## Co₂Pt₂Ni₅ in C2/m
rMS-RPBEl results
remark: doubtful: it includes the strain energy of another functional's geometry
heat of formation: -0.1 eV per atom

## BaSrF2, (11-20) film, about 9 Å thick (on the ordered crystal's own axes), with Ca for the outermost Ba
DFT-r2SCAN results
theoretical band gap: 0.0 eV

## V₃Mo₅N₈ in P3̄m1, chlorine replacing nitrogen (Cl_{N}) (next to 3 Mo and 3 V), site fraction 1/16
DFT-r2SCAN results
unit cell dimension a: 5.718 Å
unit-cell parameter c: 5.551 Å
average nearest-neighbor distance at the 6-coordinate dopant site: 2.385 Å
per-atom volume change ΔV/V0: 3.841 %

## C15 YbFe₂ in Fd3̄m
DFT-HSE06 results
near-Fermi-level density of states (DOS, window half-width ≈ 0.4 eV): 0.829 states/eV per atom
spin polarization near EF: -77.89 %
maximum local spin moment: 2.793 μB

## MgPt₂Ga in I4/mmm
r²SCAN+SOC results
near-Fermi-level density of states (DOS, window half-width ≈ 0.4 eV): 0.231 states/eV per atom

## Pb₂SSe in Cmmm, tin replacing lead (Sn_{Pb}) (next to 2 S and 4 Se), with 12.5% tin
DFT-HSE06 results
lattice constant b: 12.11 Å
unit-cell parameter c: 8.561 Å
average nearest-neighbor distance at the 6-coordinate dopant site: 3.002 Å
per-atom volume change ΔV/V0: -0.384 %

## CdSn₃Te₄(110) surface in P4/mmm, 6.2 Å thick film
HISS results
E_vac − E_VBM: 4.5 eV

## NbWTe₄ in P3̄m1
mBEEF results
remark: doubtful: a reported test of magnetic order or of stability may not show what is said of it
near-Fermi-level density of states (DOS, window half-width ≈ 0.4 eV): 0.472 states/eV per atom

## CsAgSe₄(010) surface in P2₁2₁2₁, 8.9 Å thick film
DFT-PBEsol results
remark: doubtful: the cell's symmetry or starting geometry may have kept it from a lower structure
separation of the closest pair of atoms: 2.334 Å

## InGa5TeSe3S2 in Cm
r²SCAN+D3(BJ) results
heat of formation: -0.6 eV per atom

## Cu2CdSiS2Te2 in C2, P substituting for Te, 1 in 8
DFT-r2SCAN results
unit cell dimension a: 12.27 Å
lattice constant b: 5.736 Å
unit-cell parameter c: 5.758 Å
average nearest-neighbor distance at the 4-coordinate dopant site: 2.318 Å
per-atom volume change ΔV/V0: -2.232 %

## K2SnTeO6 in R3, neutral K vacancy (site 2 of 2), 40-atom cell, from the pure elements
rSCAN results
remark: doubtful: it includes the strain energy of another functional's geometry
energy of formation: 5.1 eV